DFT results

[r2SCAN, for the best-conducting or the mean polarisation] MoNb₃S₆Se₂ (Imm2) (remark: above a zero of ε1 at 0.93 eV that is too damped to count): energy of the lowest plasmon for the best-conducting or the mean polarisation = 21.61 eV
[r2SCAN+rVV10] PdTeI (P42/mmc): energy of formation = -0.34 eV/atom